Calculated properties

amorphous Ga2O3, O atom (of a hydroxyl; neighbours Ga at 1.88 Å (which has 4 O), Ga at 1.88 Å (5 O); H at 1.015 Å; 1.01 Å from the defect) at interstitial H (charge -1; as a hydroxyl; nearest metals Ga at 2.4 Å, Ga at 2.4 Å, Ga at 2.5 Å, Ga at 3.0 Å and Ga at 3.2 Å)
functional: HSE06 on r2SCAN geometries
remark: such values missed their lab check; a learned potential made the glass; metals trap two of the electrons
¹⁷O quadrupole coupling constant (C_Q): 7.18 MHz
quadrupolar asymmetry: 0.44

amorphous In-Ga-O with In:Ga = 2:1, O atom (bonded to 1 In and 2 Ga; 3.67 Å from the defect) at interstitial H (charge +1; as a hydroxyl; nearest metals In at 2.5 Å, In at 2.6 Å, In at 2.8 Å, Ga at 2.9 Å and In at 3.0 Å)
functional: LAK on r2SCAN geometries
remark: such values missed their lab check; a learned potential made the glass; includes a lasting rearrangement of the glass
¹⁷O quadrupole coupling constant (C_Q): 5.45 MHz

amorphous In-Ga-Zn oxide (In:Ga:Zn = 4:1:1), O atom (bonded to 2 In and 1 Ga; 3.68 Å from the defect) at an O vacancy holding one H (charge -1; as H on metal; the missing O was bonded to 4 In; nearest metals In at 1.9 Å, In at 1.9 Å, In at 2.2 Å, In at 2.7 Å and In at 3.9 Å)
functional: r2SCAN
remark: such values missed their lab check; a learned potential made the glass; it may ionize in a larger cell; metals trap two of the electrons, and in HSE06 such forms are almost never as stable as charge +1
¹⁷O quadrupole coupling constant (C_Q): 5.89 MHz
quadrupolar asymmetry: 0.51

amorphous In-Ga-O with In:Ga = 1:1, O atom (bonded to 2 In and 2 Ga; 2.89 Å from the defect) at an O vacancy (charge 0; the missing O was bonded to 3 Ga; nearest metals Ga at 1.4 Å, Ga at 1.9 Å, Ga at 2.3 Å, In at 3.4 Å and Ga at 3.7 Å)
functional: HSE06 on r2SCAN geometries
remark: such values missed their lab check; a learned potential made the glass
¹⁷O quadrupole coupling constant (C_Q): 3.80 MHz

amorphous In-Ga-O with In:Ga = 1:5, O atom (bonded to 1 In and 2 Ga; to 1 In and 3 Ga without the defect; 3.50 Å from the defect) at interstitial H (charge -1; as a hydroxyl; nearest metals Ga at 2.4 Å, Ga at 2.6 Å, Ga at 2.7 Å, Ga at 2.7 Å and Ga at 2.8 Å)
functional: HSE06 on r2SCAN geometries
remark: such values missed their lab check; a learned potential made the glass; metals trap two of the electrons, and in HSE06 such forms are almost never as stable as charge +1
¹⁷O quadrupole coupling constant (C_Q): 5.95 MHz

amorphous Ga-Zn oxide (Ga:Zn = 2:1), O atom (bonded to 2 Ga and 1 Zn; 1.80 Å from the defect) at interstitial H (charge +1; as a hydroxyl; nearest metals Ga at 2.4 Å, Zn at 2.5 Å, Ga at 2.6 Å, Ga at 3.0 Å and Ga at 3.1 Å)
functional: r2SCAN
remark: such values missed their lab check; a learned potential made the glass
¹⁷O quadrupole coupling constant (C_Q): 4.14 MHz
quadrupolar asymmetry: 0.56

non-crystalline In–Ga–Zn oxide with [In]:[Ga]:[Zn] = 2:1:3, O atom (bonded to 2 In and 2 Zn; 3.14 Å from the defect) at an O vacancy holding one H (charge +1; as H on metal; the missing O was bonded to 1 Ga and 3 Zn; nearest metals Zn at 1.8 Å, Zn at 2.0 Å, Zn at 2.3 Å, Ga at 2.9 Å and Zn at 3.4 Å)
functional: r2SCAN
remark: such values missed their lab check; a learned potential made the glass
¹⁷O quadrupole coupling constant (C_Q): 1.52 MHz
quadrupolar asymmetry: 0.22

amorphous In-Zn-O with In:Zn = 1:2, O atom (bonded to 1 In and 3 Zn at 1.91 to 2.40 Å), defect-free, quenched sample 3
functional: HSE06 on r2SCAN geometries
remark: such values missed their lab check; a learned potential made the glass
¹⁷O quadrupole coupling constant (C_Q): 3.23 MHz